Calculated properties

Q: What does DFT-PBE give for ZnFe₅O₈ (F4̄3m) (-2.4% uniaxial strain along [110])?
A: The magnetic moment per atom is 1.00 μ_B/atom.
Experimentally, unstrained Zn0.5Fe2.5O4 (alloy, spinel, Fd-3m) has a saturation moment per atom of 0.829 μB.

Q: What does PBE+U give for TiFe₃Li₃O₈ (R3̄m)?
A: The magnetic moment per atom is 0.33 μ_B/atom.

Task: estimate the DFT (LDA) result for MnB₂ (P6/mmm) (+6.75% shear strain between [11-20] and [0001]) (remark: not the ground state).
Answer: magnetic moment per atom 0.59 μ_B/atom
In the lab, unstrained MnB2 (AlB2 type, P6/mmm) shows a saturation moment per atom of 0.0833 μB (bulk magnetic measurements).

Task: estimate the DFT-r2SCAN result for AlCoPtNi (Pmmm).
Answer: magnetic moment per atom 0.53 μ_B/atom

Q: What does DFT-PBEsol give for NiCo₂Mn (P4/mmm)?
A: The magnetic moment per atom is 0.90 μ_B/atom.

Task: estimate the DFT-PBEsol result for CoIrRuW (Pmmm) (on the lattice of NbRuIrCo).
Answer: magnetic moment per atom 0.00 μ_B/atom

Q: What does DFT-r2SCAN give for Ba2La2Cr4O11 (Cmmm)?
A: The magnetic moment per atom is 0.00 μ_B/atom.

Q: What does DFT-PBE give for V₂InAgO₆ (P4/mmm) (remark: doubtful)?
A: The magnetic moment per atom is 0.09 μ_B/atom.